chalcopyrite As2SiZn, vanadium on the Si site, on 1 of 8 sublattice sites
functional: HSE06 hybrid DFT
calculated highest occupied to lowest unoccupied eigenvalue gap: 0.829 eV
total magnetic moment per cell: 1 Bohr magnetons
highest spin magnetic moment among all atomic sites: 1.325 Bohr magnetons

As2Br2MoW in P3m1, neutral As vacancy (next to 3 W), periodic cell with 24 atoms
functional: HSE06+D3(BJ)
calculated highest occupied to lowest unoccupied eigenvalue gap: 0.000 eV
total magnetic moment per cell: 1 Bohr magnetons
highest spin magnetic moment among all atomic sites: 0.326 Bohr magnetons